compound; case; functional; remark; integrated IR absorption intensity per cell, polarised along the surface normal [km/mol]
hydroxylated (101) face of α-cristobalite SiO2 with 4.9 OH nm⁻² present as single silanols; band of the O-H stretch of OH bonded to Ru (one mode per cell) at the reacting site after the step O-Ru(C5H5)(CO)2* + H2O → O-Ru(OH)(CO)2* + CpH (earlier: RuCpEt(CO)2 binds at O-H and loses Et as C2H6), supercell cross-section 1.6 nm²; r2SCAN+rVV10; "not checked against measurements; the product may have lower forms"; 25